Simulation summary

Within r2SCAN+rVV10, SF4 adsorbed on bare C54-TiSi2(001) (coverage 0.64 per nm², reacted: split into S (on Si and Ti), 3 × F (on Ti) and F (on Si and Ti), 4 S-F bonds opened) (remark: the thin slab distorts; the surface is metastable, as it has a lower form) is found to have a net Bader charge of the original adsorbate species of -4.21 e and a change in surface work function due to the adsorbate of 0.95 eV.

SiH4 adsorbed on bare tetragonal W2N(001), of the β-Mo2N type (coverage 0.68 per nm², reacted: split into SiH (on W) and 3 × H (on W), 3 Si-H bonds opened) was studied in r2SCAN+rVV10 (remark: the surface is metastable, as it has a lower form), where its net Bader charge of the original adsorbate species equals -0.95 e and its change in surface work function due to the adsorbate equals 0.25 eV.